Calculated properties

At the GGA-PBEsol level, AlAs$_{2}$BIn$_{4}$P$_{4}$ [P1, no. 1] shows an average volume per atom of 22.4 A^3/atom.